Computed values

At the HSEsol level, Bi2 O6 Si1 Zn1 in R3 shows a calculated band gap of 4.08 eV.

According to PET-OMat-S (machine-learned potential), O9 Pb1 Sr2 Ti3 in P4/mmm (at a pressure of 16 GPa) has a volume of 11.4 Å³ per atom.

At the r2SCAN level, WS3 in Pm-3m shows a volume of 25.3 Å³ per atom.

According to SevenNet-0 (machine-learned potential), TaNbV2O10 in P4 (remark: without LO-TO splitting) has a highest zone-center phonon frequency of 943 cm⁻¹.

According to PBE+D3, ordered Sn0.5Ge0.5Si2N4 in Pm (uniaxial strain ∥ [100]: +2.4%, transverse dimensions constant) has a hole mass (harmonic mean over directions) of 1.384 m_e.

According to PBEsol, InAl2N3 in I-4m2 (on the lattice of GaAl2N3) has a calculated smallest direct gap of 2.236 eV.

At the PBE level, ordered GaP0.5As0.5 in P3m1 shows a volume of 22.4 Å³ per atom.

According to PBE, CsInBrF2 in Imm2 has a density of 4.294 g/cm³, a mean distance to the nearest neighbour of 2.498 Å, a lattice constant a of 7.978 Å, a lattice constant b of 9.468 Å, a lattice constant c of 7.487 Å and a mean distance from the In site to its 4 nearest neighbours of 2.471 Å.

As measured, Ag (Fm-3m) has a shear modulus of 29 GPa (polycrystal, cast block, average over directions, torsion), a Young's modulus of 75.8 GPa (fcc, average), a C11 of 122.2 GPa (single crystal) and a C12 of 93.4 GPa (A1, single crystal, 298 K, adiabatic). According to PBEsol, Ag in Fm-3m has a density of states within about 0.2 eV of the Fermi level of 0.263 states/eV per atom, a mean Fermi velocity of 14.19 10⁵ m/s, a shear modulus (Hill average) of 35.16 GPa, a Young's modulus (Hill average) of 96.03 GPa, an elastic constant C11 of 144.0 GPa and an elastic constant C12 of 106.6 GPa.

At the PBE+U level, Al3 Eu2 Ir1 in P63/mmc shows a largest spin moment on one atom of 6.740 μB.

According to PBE, zinc-blende GaBi in F-43m has a lattice constant a of 6.442 Å, a density of 6.926 g/cm³ and a mean distance to the nearest neighbour of 2.789 Å.

At the PET-OMAD-S (machine-learned potential) level, lutetium monosulfide in P63/mmc shows an energy relative to the rocksalt structure of -16.79 meV/atom.

At the r2SCAN level, Ba1 I3 K1 in P4/mbm shows a volume of 55.0 Å³ per atom.

According to rev-vdW-DF2, 3R-tantalum(IV) sulfide (at a pressure of 2 GPa) has a density of states within about 0.2 eV of the Fermi level of 0.769 states/eV per atom and a mean Fermi velocity of 2.710 10⁵ m/s.

At the LAK level, ZrTiS4 in I-4m2 (+2% biaxial strain in the (110) plane) (remark: doubtful: the gap is so narrow that the bands may be crossed or inverted) shows a calculated smallest direct gap of 0.534 eV.

At the PBE level, Mo1 N6 Ti2 V3 in P3m1 shows a volume of 9.2 Å³ per atom.

At the PBE level, ordered Si0.5Ge0.3Sn0.2 in R3m ((0001) biaxial strain, ε = +0.75%) shows a volume of 24.5 Å³ per atom.

At the PET-OMAD-S+D3(BJ) (machine-learned potential) level, ordered MoS0.75Te1.25 in Pm shows a formation energy of -0.53 eV per atom.

According to LDA, Sr2ZrNbO6 in I4/m has a volume of 13.1 Å³ per atom.

At the LDA level, Al1 Ga1 In1 N3 in I4mm shows a calculated band gap of 0.00 eV.

According to r2SCAN, Ag1 Pd2 Ru1 in Fm-3m has a density of states within about 0.2 eV of the Fermi level of 0.730 states/eV per atom, a mean Fermi velocity of 3.006 10⁵ m/s, a spin polarisation near the Fermi level of -63.46 % and a largest spin moment on one atom of 2.329 μB.

At the HSE06@PBE level, tetragonal yttrium oxide chloride in P4/nmm ((110) biaxial strain, ε = +4.5%) shows a calculated smallest direct gap of 6.320 eV.

At the HSE06 level, HfTi3O8 in Cmmm shows a calculated band gap of 3.52 eV.

Experiment gives unstrained Co2 Ga1 Mn1 (L21, Fm-3m) an ordered moment of 3 μB (for Mn). According to revPBE, Co2 Ga1 Mn1 in Fm-3m (in the unit cell of MnCo2Sb) has a density of states within about 0.2 eV of the Fermi level of 0.807 states/eV per atom, a mean Fermi velocity of 1.898 10⁵ m/s, a spin polarisation near the Fermi level of 33.20 % and a largest spin moment on one atom of 2.939 μB.

According to LDA, Ga2 In1 O6 Sc1 in R3 (+1.5% biaxial strain in (0001), no Poisson relaxation) has a hole mass (harmonic mean over directions) of 2.024 m_e.

In the lab, Sc2O2S (hexagonal, P63/mmc) shows a formation enthalpy of -1828 kJ/mol (298 K). At the PBEsol level, scandium oxysulphide in I4/mmm shows a formation energy of -2.99 eV per atom.

At the PBE level, tungstic oxide in P4/nmm shows a shear modulus (Hill average) of 90.86 GPa, a Young's modulus (Hill average) of 228.2 GPa and an energy relative to the Pm-3m structure of -23.72 meV/atom.

At the vdW-DF level, Pt2Pd2GeSi3 in Pm (+0.5% biaxial strain in the (001) plane) shows a density of states within about 0.2 eV of the Fermi level of 0.278 states/eV per atom.

According to PBEsol, Ag1 B1 Si1 in P63/mmc has a density of states within about 0.2 eV of the Fermi level of 0.145 states/eV per atom.

At the PBEsol level, anti-CdI2-type dititanium monoxide ((0001) biaxial strain, ε = +0.5%) shows a volume of 12.0 Å³ per atom.

At the PBEsol level, Ge1 In2 O7 Si1 in Cm (remark: doubtful) shows a hole mass (harmonic mean over directions) of 2.344 m_e.

According to PBEsol, Au1 In1 Mn1 Ni1 in P-43m has a density of states within about 0.4 eV of the Fermi level of 0.481 states/eV per atom, a spin polarisation near the Fermi level of -8.14 %, a largest spin moment on one atom of 3.615 μB and an energy relative to the F-43m order of 2.895 meV/atom.